{"compound": "NiCu₃Al₄", "space_group": "P4/mmm, #123", "system": "In atom occupying an Al lattice site (14-fold site), 25% In substitution", "method": "PBE", "mean density of states in a window of roughly ±0.4 eV centred on EF [states/eV per atom]": 0.236}
{"compound": "Zr₄C₃N", "space_group": "Pm-3m, #221", "method": "PBE", "mean density of states in a window of roughly ±0.4 eV centred on EF [states/eV per atom]": 0.200}